OH-terminated α-cristobalite SiO2(101), 4.9 single SiOH/nm², reaction Mo(CO)6 → Mo(CO)5* + CO (neutral ligand's displacement), 1.63 nm² cell
functional: r²SCAN+rVV10
new Mo-O bond length in the product: 2.33 Å